Calculated properties

Formula	Case	Method	Remark	Result
Au/In₂AsP(110)	-	r²SCAN with HSE06 band edges	this method failed a lab check: a barrier's change between two contacts on one III–V crystal; this method failed a lab check: a barrier's change between two nitrides or other such compounds on Si or Ge	φBn 0.11 eV; φBp 0.64 eV
tetragonal AgGaSe₂(101) grown on tetragonal ZnSnAs₂(101)	-	r²SCAN+rVV10	this method missed its lab check	barrier height for holes going from the film to the substrate -0.90 eV; barrier height for electrons going from the substrate to the film -0.36 eV
crystalline Hf₃TiC₄/a-Al₂O₃ interface	-	r2SCAN	a learned potential made the glass	work function Φ of the detached electrode 4.124 eV; unrelaxed work of adhesion 1.523 J/m²
monolayer PtTe₂ stacked on monolayer ZnPS₃	-	r²SCAN+rVV10 with HSE06 band edges	this method failed a lab check: barrier for holes	barrier height for holes going from the bottom layer to the top layer -2.252 eV
Sr/4H-SiC(000-1)	-	r2SCAN	-	interfacial energy γ 1.31 J/m²
GaN covered by a-Ba₀.₆Ti₀.₄O₁.₄	-	r2SCAN	a learned potential made the glass	density of the dielectric 4.466 g/cm3; electronic contribution to the insulator's dielectric constant 3.382
TiO₂(101) (rutile structure)/Co(0001) interface	-	r²SCAN+rVV10	this method failed a lab check: a work of adhesion's change between two substrates	interface separation energy 1.35 J/m²; metal–substrate work of adhesion Wa (not exceeding 2σ_metal) 1.35 J/m²; angle of contact 118 deg
ScSi/Si(100), with interfacial Ca	-	r2SCAN	-	interfacial energy γ 0.75 J/m²
cubic Ir(111)/rhombohedral GaGeTe(0001) interface	-	r²SCAN+rVV10	-	minimum distance across the interface d_min 2.63 angstrom; interface dipole Δ 1.35 eV
Au₃In/AlGaSb₂(001)	-	r2SCAN	-	interfacial energy γ 0.24 J/m²
Te occupying the Si site at the junction of C49 TiSi₂(131) with Si(111)	1.3×10¹⁴ cm⁻²	HSE06	an idealized interface; the same calculation in r2SCAN failed its lab check	electron injection barrier at the contact 0.42 eV; ΦBp 0.73 eV
Y impurity in Mo at T = 550 K	-	r2SCAN	-	free energy of solute segregation to grain boundaries -1.457 eV; E_seg,min -1.932 eV; volume increase per atom of solute in solid solution 7.679 Å³